* a-Si0.82Al0.18O0.472N0.959: r2SCAN+rVV10 (remark: a learned potential made the glass) ρ 2.957 g/cm3, elastic modulus (E) 211.073 GPa, average cation coordination 4.065, bond length (mean) 1.742 Å, energy of formation from the elements -1.672 eV per atom
* amorphous Al72Si20La8 oxide: a learned potential ρ 3.151 g/cm3, number density of atoms 79.856 atoms/nm³, mean coordination of the cations 4.546
* amorphous Al59Y28Hf13 oxide: r2SCAN+rVV10 (remark: a learned potential made the glass) ρ 4.775 g/cm3, elastic modulus (E) 130.412 GPa, average cation coordination 5.338, bond length (mean) 2.023 Å, energy of formation from the elements -3.489 eV per atom
* amorphous Co76Sc11Si13 alloy: r2SCAN meta-GGA (remark: a learned potential made the glass) ρ 7.31 g/cm3